DFT results

RhSnTe (rhodium tin telluride) [P21/c, No. 14] by r2SCAN meta-GGA => electron density of states mass 0.69 m_e, effective density of conduction states at 300 K 1.4e+19 per cm³, distance to the next conduction band 0.00 eV, hole mass 0.30 m_e, hole density of states mass 0.44 m_e, effective density of valence states at 300 K 7.4e+18 per cm³
C14H12MnN6O6 [P21/c] by r2SCAN+rVV10 => volume 9.1 Å³ per atom
LaPtF7 (lanthanum platinum fluoride) [P21/c, No. 14] by r2SCAN meta-GGA => cohesive energy with spin-orbit coupling 4.56 eV/atom
ReMnIr6 intermetallic [P4/mmm, No. 123] by r2SCAN meta-GGA => volume 14.2 Å³ per atom